First-principles data

According to B3LYP-D4/C-PCM, the second transition state (TS2) in the mechanism by which H<sub>3</sub>PO<sub>4</sub> cleaves the Hf–O bond of Hf(OH)<sub>2</sub>F-OHf(OH)<sub>3</sub> (a cluster representing HfO<sub>2</sub>) in water (3 further explicit waters, etchant at 1 mol/L, a path on which the metal first binds the new group; at this point: H transfer) has a modulus of the imaginary frequency ω<sub>i</sub> of 925 cm⁻¹.

According to ωB97X-V, the gas-phase silylation TS for ReCl<sub>5</sub> + Si<sub>2</sub>H<sub>6</sub> → Re(SiH<sub>3</sub>)Cl<sub>4</sub> + SiH<sub>3</sub>Cl (triplet path) has a modulus of the imaginary frequency ω‡ of 286 cm⁻¹, a length of the additional Re-H bond between the two reactants of 1.78 angstrom, a bond order (Mayer) of the additional Re···H bonding interaction between the reactants of 0.45, a net charge of the first reactant fragment from Hirshfeld population analysis of -0.13 e and a net spin population (α − β) on the first reactant moiety of 1.58.